Simulation summary

Q: What does r²SCAN+rVV10 give for the (101) surface of Ba2Zn2Be2Mn2As2Te5 in I-4m2 (remark: may be polar)?
A: The surface energy is 0.76 J/m2.

Q: What does r²SCAN+rVV10 give for the (001) surface of SnSiS3 in C2/m?
A: The surface energy is 0.13 J/m2.

Q: What does r2SCAN give for the (101) surface of tetragonal Na4SnTe4 in #114?
A: The surface energy is 0.22 J/m2.

Task: estimate the r²SCAN+U result for the (2-1-16) surface of rhombohedral CrWO3 in #148.
Answer: surface energy 1.80 J/m2

Task: estimate the r2SCAN result for the (001) surface of monoclinic NaSrNbVO6 in #4.
Answer: surface energy 0.93 J/m2

Q: What does r2SCAN give for the (321) surface of CaIn in Pm-3m (remark: perhaps lowered by a distortion)?
A: The surface energy is 0.73 J/m2.

Task: estimate the r²SCAN+rVV10 result for the (0001) surface of rhombohedral nitrogen dioxide (NO2) in #148.
Answer: surface energy 0.10 J/m2

Task: estimate the r2SCAN result for the (115) surface of orthorhombic Mn4IrAl in #38.
Answer: surface energy 1.86 J/m2

Task: estimate the r²SCAN+rVV10 result for the (100) surface of As2Se2S in C2/m.
Answer: surface energy 0.19 J/m2

Q: What does r2SCAN give for the (010) surface of monoclinic Li5MgMn2N3S in #7?
A: The surface energy is 1.13 J/m2.

Q: What does r2SCAN give for the (10-14) surface of trigonal Fe4In2O9 in #165?
A: The surface energy is 1.28 J/m2.

Task: estimate the r²SCAN+rVV10 result for the (01-12) surface of rhombohedral cobalt oxyhydroxide (CoO(OH)) in #160 (spin-restricted) (remark: may be polar).
Answer: surface energy 1.53 J/m2

Q: What does r²SCAN+rVV10 give for the (010) surface of monoclinic Mo5O14F2 in #8?
A: The surface energy is 0.22 J/m2.

Q: What does r²SCAN+rVV10 give for the (001) surface of tetragonal palladium(II) disulfate (PdS2O7) in #118 (remark: may be polar)?
A: The surface energy is 0.28 J/m2.

Q: What does r2SCAN give for the (20-1) surface of monoclinic BiGaO3 in #15?
A: The surface energy is 0.88 J/m2.

Task: estimate the r2SCAN result for the (001) surface of orthorhombic WFe3P2 in #31.
Answer: surface energy 2.09 J/m2

Q: What does r²SCAN+rVV10 give for the (100) surface of cubic PbF3 in #225 (remark: perhaps lowered by a distortion)?
A: The surface energy is 0.73 J/m2.

Q: What does r²SCAN+rVV10 give for the (112) surface of tetragonal AuAs2P in #122?
A: The surface energy is 0.47 J/m2.

Q: What does r²SCAN+rVV10 give for the (120) surface of tetragonal Cr4Pd in #87?
A: The surface energy is 2.43 J/m2.

Task: estimate the r2SCAN result for the (0001) surface of Hf2Nb2Mn6GaAl in R3m.
Answer: surface energy 2.01 J/m2

Task: estimate the r2SCAN result for the (110) surface of monoclinic CaYMnZrO6 in #9.
Answer: surface energy 1.25 J/m2

Q: What does LDA give for the (110) surface of NaCl-type thorium mononitride?
A: The surface energy is 1.89 J/m2.

Task: estimate the r²SCAN+rVV10 result for the (332) surface of orthorhombic Bi2Mg10Te7 in #44.
Answer: surface energy 0.48 J/m2

Q: What does r2SCAN give for the (102) surface of Mn2CuGa in P4/mmm?
A: The surface energy is 1.29 J/m2.

Q: What does r2SCAN give for the (010) surface of orthorhombic TaPtCu in #40?
A: The surface energy is 1.88 J/m2.

Q: What does r2SCAN give for the (211) surface of cubic FePt6Cu in #225?
A: The surface energy is 2.07 J/m2.

Task: estimate the r2SCAN result for the (10-10) surface of PaOs3B in P-6m2.
Answer: surface energy 2.15 J/m2

Task: estimate the PBEsol result for the (210) surface of tetragonal Ta2CoB2 in #127.
Answer: surface energy 3.39 J/m2

Q: What does r2SCAN give for the (112) surface of tetragonal Co2Be in #140?
A: The surface energy is 2.57 J/m2.

Q: What does r²SCAN+rVV10 give for the (001) surface of tetragonal Th3IrO4H4 in #123?
A: The surface energy is 1.42 J/m2.

Task: estimate the r2SCAN result for the (10-13) surface of hexagonal ZnWN2 in #186.
Answer: surface energy 2.32 J/m2

Q: What does r2SCAN give for the (110) surface of γ-copper(I) iodide?
A: The surface energy is 0.14 J/m2.